Simulation summary

Y on S's site in free-standing monolayer 2H-WS2 by HSE06 (remark: such sites, shapes and spins missed their lab check) -> distance from the Y atom to its nearest neighbour, W (charge +1) 2.99 Å, Bader charge of the Y atom (charge +1) 1.69 e, net spin moment (charge 0) 1 μB, distance from the Y atom to its nearest neighbour, W (charge 0) 2.87 Å, Bader charge of the Y atom (charge 0) 1.59 e, net spin moment (charge -1) 0.0 μB